compound & symmetry & theory & remark & result \\
\hline
1T-NbTe$_2$ & - & r²SCAN+rVV10 & the magnetic order is undecided & largest site-resolved magnetic moment 0.21 μ_B; net magnetization 0.00 T; unsigned degree of spin polarisation at E$_F$ 0.00 %; energy of the lowest non-ferromagnetic order relative to the ferromagnetic state -2 meV per magnetic atom \\
Au2 Cr1 O6 Pt1 & Imma, orthorhombic & r²SCAN+U & the magnetic order is undecided & largest site-resolved magnetic moment 2.21 μ_B; net magnetization 0.24 T; unsigned degree of spin polarisation at E$_F$ 49 %; energy of the lowest non-ferromagnetic order relative to the ferromagnetic state 3 meV per magnetic atom \\
Fe3Ni2N & C2/m & r²SCAN & - & largest site-resolved magnetic moment 2.71 μ_B; net magnetization 1.72 T; unsigned degree of spin polarisation at E$_F$ 63 %; energy of the lowest non-ferromagnetic order relative to the ferromagnetic state 14 meV per magnetic atom \\
Fe1 Ga3 O6 & R3m, rhombohedral & r²SCAN+rVV10 & - & largest site-resolved magnetic moment 3.48 μ_B; net magnetization 0.00 T; energy of the lowest non-ferromagnetic order relative to the ferromagnetic state -411 meV per magnetic atom \\
As1 Fe1 O1 Sr1 & P4/nmm, tetragonal & r²SCAN & - & largest site-resolved magnetic moment 2.93 μ_B; net magnetization 0.05 T; unsigned degree of spin polarisation at E$_F$ 61 %; energy of the lowest non-ferromagnetic order relative to the ferromagnetic state -285 meV per magnetic atom \\
Tl3FeI5 & Ibam & r²SCAN+U+rVV10 & - & largest site-resolved magnetic moment 3.58 μ_B; net magnetization 0.00 T; energy of the lowest non-ferromagnetic order relative to the ferromagnetic state -1 meV per magnetic atom \\
Cr1 O3 V1 & R32, rhombohedral & r²SCAN+U & - & largest site-resolved magnetic moment 2.39 μ_B; net magnetization 0.00 T; energy of the lowest non-ferromagnetic order relative to the ferromagnetic state -35 meV per magnetic atom \\
O4 Si1 V2 & Imma, orthorhombic & r²SCAN & - & largest site-resolved magnetic moment 2.11 μ_B; net magnetization 0.00 T; energy of the lowest non-ferromagnetic order relative to the ferromagnetic state -350 meV per magnetic atom \\
N3 Nb2 Ni1 & P6$_3$/mcm, hexagonal & r²SCAN & the magnetic order is undecided & largest site-resolved magnetic moment 1.49 μ_B; net magnetization 0.38 T; unsigned degree of spin polarisation at E$_F$ 47 %; energy of the lowest non-ferromagnetic order relative to the ferromagnetic state 0.0 meV per magnetic atom \\
Cr2 O6 Os1 & P4$_2$/mnm, tetragonal & r²SCAN & - & largest site-resolved magnetic moment 2.19 μ_B; net magnetization 0.00 T; energy of the lowest non-ferromagnetic order relative to the ferromagnetic state -84 meV per magnetic atom \\
Mn2 Rh1 Ti1 & F-43m, cubic & r²SCAN & - & largest site-resolved magnetic moment 3.89 μ_B; net magnetization 0.20 T; unsigned degree of spin polarisation at E$_F$ 66 %; energy of the lowest non-ferromagnetic order relative to the ferromagnetic state -160 meV per magnetic atom \\
Cu3 Hf1 O5 & P1, triclinic & r²SCAN & - & largest site-resolved magnetic moment 0.62 μ_B; net magnetization 0.00 T; energy of the lowest non-ferromagnetic order relative to the ferromagnetic state -26 meV per magnetic atom \\
K1 Mn1 Te2 & I-4m2, tetragonal & r²SCAN & - & largest site-resolved magnetic moment 4.15 μ_B; net magnetization 0.35 T; unsigned degree of spin polarisation at E$_F$ 100 %; energy of the lowest non-ferromagnetic order relative to the ferromagnetic state 33 meV per magnetic atom \\
ScAlNb2Te6 & Cm & r²SCAN+rVV10 & - & largest site-resolved magnetic moment 0.56 μ_B; net magnetization 0.02 T; energy of the lowest non-ferromagnetic order relative to the ferromagnetic state 11 meV per magnetic atom \\
Au1 O4 Pt1 & R-3m, rhombohedral & r²SCAN & the magnetic order is undecided & largest site-resolved magnetic moment 0.30 μ_B; net magnetization 0.15 T; unsigned degree of spin polarisation at E$_F$ 89 %; energy of the lowest non-ferromagnetic order relative to the ferromagnetic state -6.6 meV per magnetic atom \\
C1 Sn2 & P3m1, trigonal & r²SCAN & the magnetic order is undecided & largest site-resolved magnetic moment 0.20 μ_B; net magnetization 0.01 T; unsigned degree of spin polarisation at E$_F$ 2 % \\
Cu4Fe2O5 & Pc & r²SCAN+U & - & largest site-resolved magnetic moment 3.67 μ_B; net magnetization 0.00 T; energy of the lowest non-ferromagnetic order relative to the ferromagnetic state -164 meV per magnetic atom \\
F6 Fe1 Mo1 & P2/c, monoclinic & r²SCAN+U & - & largest site-resolved magnetic moment 4.08 μ_B; net magnetization 0.15 T; energy of the lowest non-ferromagnetic order relative to the ferromagnetic state -56 meV per magnetic atom \\
SrFeSi2O6 & Pbca & r²SCAN+U & - & largest site-resolved magnetic moment 3.46 μ_B; net magnetization 0.00 T; energy of the lowest non-ferromagnetic order relative to the ferromagnetic state -1 meV per magnetic atom \\
RbTiCdAs2 & Pnma & r²SCAN & - & largest site-resolved magnetic moment 0.80 μ_B; net magnetization 0.09 T; unsigned degree of spin polarisation at E$_F$ 100 %; energy of the lowest non-ferromagnetic order relative to the ferromagnetic state 5 meV per magnetic atom \\
Ag1 Cu1 F6 K2 & P2$_1$/c, monoclinic & r²SCAN+U+rVV10 & - & largest site-resolved magnetic moment 0.80 μ_B; net magnetization 0.00 T; energy of the lowest non-ferromagnetic order relative to the ferromagnetic state -52 meV per magnetic atom \\
Ca2 Fe2 N5 Ta1 & P2$_1$, monoclinic & HSE06 & - & largest site-resolved magnetic moment 3.64 μ_B; net magnetization 0.00 T; energy of the lowest non-ferromagnetic order relative to the ferromagnetic state -293 meV per magnetic atom \\
Sb2 Se7 V1 & P-1, triclinic & r²SCAN+rVV10 & the magnetic order is undecided & largest site-resolved magnetic moment 1.86 μ_B; net magnetization 0.09 T; energy of the lowest non-ferromagnetic order relative to the ferromagnetic state 0.0 meV per magnetic atom \\
O7 Ru1 V2 & Cmcm, orthorhombic & r²SCAN+rVV10 & - & largest site-resolved magnetic moment 0.66 μ_B; net magnetization 0.00 T; energy of the lowest non-ferromagnetic order relative to the ferromagnetic state -88.4 meV per magnetic atom \\